Formula  Symmetry  System  Theory  Remark  Result
hexagonal Zr₅Sb₃Se  No. 193  neutral Se self-interstitial (Seᵢ), supercell of 36 atoms  r²SCAN+SOC  -  N(E) within ~0.4 eV of E_F 0.534 states/eV per atom
rhombohedral Sc₂ZrN₂  No. 166  (112̄0) surface plane, 11.2 Å slab  BEEF-vdW  -  work function φ 3.26 eV
tetragonal BaGeP₂  No. 122  (110) surface plane, 5.1 Å slab  DFT-r2SCAN  -  conduction band minimum below the vacuum level 2.88 eV
Nb4SbSe8  F-43m  -  DFT-HSE06  doubtful: it includes the strain energy of another functional's geometry  heat of formation -0.78 eV/atom
brownmillerite-type dicalcium aluminate  -  Gd incorporated on the Ca sublattice (GdCa), 1 in every 8 substituted  HISS  -  calculated largest spacing between adjacent energy levels near the Fermi level 4.705 eV; calculated energy separation between the highest filled and lowest empty states 0.999 eV; net spin magnetization integrated over the cell 6 μB; maximum site-projected spin moment 6.831 μB
tetragonal Hf₅Bi₄  No. 87  (001) surface plane, 5.7 Å slab  r²SCAN+D3(BJ)  -  surface energy γ 1.37 J/m2
monoclinic Sc₄CoSb  No. 15  (001) surface plane, 12.6 Å slab  DFT-HSE06  doubtful: it includes the strain energy of another functional's geometry  surface energy γ 1.40 J/m2
PuSi2  P6/mmm  neutral Pu vacancy, 36-atom cell  v2-sregTM  not the ground state  N(E) within ~0.4 eV of E_F 1.424 states/eV per atom; spin polarization P close to the Fermi level 62.34 %; net spin magnetization integrated over the cell 59.06 μB; maximum site-projected spin moment 5.036 μB